With r²SCAN, we obtain for a neutral vacancy on the Co sublattice in NiPtCo2 (P4/mmm) (32 atoms per supercell) a mean outward displacement of first-shell atoms from the defect site of -0.002 Å and a largest displacement of a host atom of 0.044 Å.
Calculations on Au at the Cu position in CuNi3La2As4 (P-4m2) (1 out of 4) with r²SCAN+rVV10 yield a near-Fermi-level density of states (DOS, window half-width ≈ 0.4 eV) of 0.384 states/eV per atom.